DFT results

| Crystal | System | Functional | Remark | Result |
|---|---|---|---|---|
| Ga-doped layered hexagonal Al$_{0.83}$Sc$_{0.17}$N (16.7% of cation sites, layers held flat) | fully relaxed, single Al$_{32}$Sc$_8$Ga$_8$N$_{48}$ SQS | DFT (LDA) | the same calculation in HSE06 missed its lab check | calculated energy band gap (counting any defect levels) 2.22 eV |
| Gd-doped polar orthorhombic ZrO$_2$ (Pca2₁) with Gd on 6.25% of cation sites and charge-compensating vacancies on 1.56% of O sites | (111) film biaxially strained by 0%, one Zr$_{30}$Gd$_2$O$_{63}$ SQS, P reversal in 32 f.u., lowest path found, path unconstrained | HSE06 on r2SCAN+rVV10 geometries | 4f levels left out | calculated energy band gap (at the transition state) 5.43 eV |
| titanium-doped ZrO$_2$, antipolar orthorhombic phase (Pbca), dopant concentration 6.25% of cation sites | -2% biaxial strain relative to the polar phase's (001) plane, lowest-energy orientation for this phase, one Zr$_{30}$Ti$_2$O$_{64}$ SQS cell | r2SCAN+rVV10 | not checked against measurements | calculated energy band gap (counting any defect levels) 3.37 eV |
| anatase TiO2 with 4 Ga for Ti and 4 Ta for Ti in 8 formula units | lowest arrangement found, stress-free, space group P2/c | DD-PBE0 on r2SCAN+rVV10 geometries | not checked against measurements | calculated energy band gap 5.66 eV |
| tetragonal P42/nmc ZrO$_2$ with Sc substituting 6.25% of the cation sites and charge-compensating vacancies on 1.56% of the O sites | -2% biaxial strain relative to the polar phase's (111) plane, lowest-energy orientation for this phase, one Zr$_{30}$Sc$_2$O$_{63}$ SQS cell | DFT (LDA) | not checked against measurements | calculated energy band gap (counting any defect levels) 3.89 eV |
| wurtzite GaN with La on 16.7% of the cation sites | (0001) film at -3% biaxial strain, one quasi-random Ga40La8N48 cell, uniform polarization reversal through the layered hexagonal structure | HSE06 on r2SCAN+rVV10 geometries | - | calculated energy band gap (at the transition state) 1.94 eV |
| La-doped layered hexagonal AlN (8.33% of cation sites, layers held flat) | fully relaxed, single Al$_{44}$La$_4$N$_{48}$ SQS | HSE06 on r2SCAN+rVV10 geometries | this method missed its lab check | calculated energy band gap (counting any defect levels) 3.63 eV |
| wurtzite-structure GaN with 8.33% of its cation sites occupied by Y | biaxially strained (+3%) (0001) film, single Ga$_{44}$Y$_4$N$_{48}$ SQS, coherent polarization reversal through the layered hexagonal phase | HSE06 on r2SCAN+rVV10 geometries | - | calculated energy band gap (at the transition state) 2.66 eV |
| Pca2₁ Hf$_{0.5}$Zr$_{0.5}$O$_2$ with 6.25% Ti on the cation sites | (001) thin film, in-plane biaxial strain +2%, one Hf$_{15}$Zr$_{15}$Ti$_2$O$_{64}$ quasirandom supercell, homogeneous ferroelectric switching along the Pbcm path in which O²⁻ penetrates the cation planes | HSE06 on r2SCAN+rVV10 geometries | - | calculated energy band gap (at the transition state) 4.43 eV |
| wz-Zn$_{0.67}$Mg$_{0.33}$O with Ge and compensating vacancies on 2.08% and 2.08% of the cation lattice sites, respectively | σ = 0, Zn$_{30}$Mg$_{16}$GeO$_{48}$ SQS (one configuration), lowest path found for P reversal of 48 f.u., no constraint on the path | HSE06 on r2SCAN+rVV10 geometries | - | calculated energy band gap (at the transition state) 3.13 eV |
| zinc blende AlN co-doped with 12.5% Ca and 12.5% Ge on the cation sites | fully relaxed, single Al$_{36}$Ca$_6$Ge$_6$N$_{48}$ SQS | HSE06 on r2SCAN+rVV10 geometries | this method missed its lab check | calculated energy band gap (counting any defect levels) 3.34 eV |
| anatase TiO$_2$ co-doped with 1 La and 1 Sb on Ti sites per 8 formula units | lowest in energy of the arrangements tried, cell shape and volume relaxed, space group P1 | HSE06 on r2SCAN+rVV10 geometries | not checked against measurements | calculated energy band gap 3.65 eV |